Simulation summary

cubic LaPd$_3$(111)/trigonal Ti$_6$O(0001) by r2SCAN+rVV10 → work of separation 3.70 J/m², shortest distance across 2.71 Å, contact potential -0.984 eV